Comparing methods with experiment: static dielectric constant

### distorted-rutile NbO2 (I41/a)
| source | value | notes |
|---|---|---|
| GGA-PBEsol | 51.6 | calculated |
| r2SCAN+rVV10 | 31.8 | calculated |
| DFT-LDA | 55.9 | calculated |
| PBE0 | 23.6 | calculated |
| GGA-PBE | 40 | calculated |
| r²SCAN | 30.9 | calculated |
| r2SCAN+D4 | 31.3 | calculated |
| RPBE | 34.9 | calculated |
| measured | 17.5 | low-temperature tetragonal, along c, 298 K, IR reflectance oscillator fit |

### β-In2S3
| source | value | notes |
|---|---|---|
| r²SCAN | 12.6 | calculated |
| r2SCAN+rVV10 | 12.3 | calculated |
| measured | 13.5 | β, 300 K, n-type |

### goethite (FeO(OH))
| source | value | notes |
|---|---|---|
| r2SCAN+U and HSE06 | 13 | calculated |
| measured | 11.7 | goethite, natural mineral |
| measured | 12 | goethite, mineral, radio to microwave frequency |

### NiO (Fm-3m)
| source | value | notes |
|---|---|---|
| r2SCAN+U, with HSE06's ε∞ | 11.8 | calculated |
| RPBE | 27.2 | calculated |
| GGA-PBEsol | 31.7 | calculated |
| HSE | 12.2 | calculated |
| PBE0 | 12.2 | calculated |
| GGA-PBE | 27.6 | calculated |
| DFT-LDA | 46.9 | calculated |
| r2SCAN+D4, with HSE06's ε∞ | 12.2 | calculated |
| measured | 11.9 | bulk |